Simulation summary

Q: What does HSE06 (partly with r2SCAN force constants) + T-matrix and Boltzmann transport give for Nb on C's site in 3C-SiC in F-43m (charge +1, Nb relaxed off the site, no free-carrier scattering, 1e20 defects/cm³) (remark: the same calculation in r2SCAN missed its lab check on dopants that give free carriers; may not be converged in the phonon mesh; from a small supercell, whose images affect the defect strongly)?
A: The lattice thermal conductivity κL at 300 K in the mass-only approximation for defect scattering is 219 W/m·K.